First-principles data

hydroxylated monoclinic ZrO2(-111) carrying 2.3 on-top (terminal) OH, 2.3 bridging OH and 2.3 H2O per square nanometre, etch step *Zr + *OH + HF(g) + H2O(g) → *Zr-F + H2O(g) + H2O(g) (HF turning OH into H2O, with H2O as the proton's relay), cell area 1.33 nm²
functional: r2SCAN+rVV10
remark: not checked against measurements; a better way to the gas may need less
desorption energy E_des of both gas-phase products: 1.91 eV